Calculated properties

We ran PET-OMat-S (machine-learned potential) on Os substituting for Ru in B20 RuGe [P213] (1 in 16) and found that its ΔE_sub is 0.64 eV. When Rh substituting for Zn in chalcopyrite ZnSiP2 [I-42d] (1 in 8) is calculated with r²SCAN, the ΔE_sub is 1.03 eV. We ran MACE-MPA-0 (machine-learned potential) on Mn replacing Ti in TiCu2Al [#225] (1/8 substitution) and found that its ΔE_sub is 1.16 eV. We ran r²SCAN on W replacing Ta in tantalum monoarsenide [#109] (1/18 substitution) and found that its ΔE_sub is 1.48 eV. We ran rev-vdW-DF2 on Fe replacing Ga in 2H β-gallium monoselenide (1/16 substitution) (remark: doubtful: it includes the strain energy of another functional's geometry) and found that its ΔE_sub is 2.02 eV. When Cl replacing Te in rock salt stannous telluride [#225] (1/16 substitution) is calculated with r2SCAN+SOC (remark: doubtful: it includes the strain energy of another functional's geometry), the ΔE_sub is -0.06 eV. We ran WC on C replacing P (site 2 of 2) in La4P3Sb [#47] (1/12 substitution) (remark: doubtful: it includes the strain energy of another functional's geometry) and found that its ΔE_sub is 4.83 eV. We ran PBEsol on Ba replacing Cs in CsK2CoO2 [#139] (1/5 substitution) and found that its ΔE_sub is 0.39 eV.